crystal	symmetry	system	method	result
Hf6Fe2CoN6	Fmmm	-	r²SCAN	energy of formation -1.57 eV/atom
IrAg2NiAl4	Fmm2	-	HSE	theoretical band gap 0.00 eV
Pd5Zn2Al (100) surface	I4/mmm	10.0 Å thick	HSE	theoretical band gap 0.00 eV
Zn3SSeTe	Imm2	I_Se defect, 1 out of 5	TASK	theoretical widest gap near the Fermi level 2.407 eV; theoretical gap between filled and empty levels 0.000 eV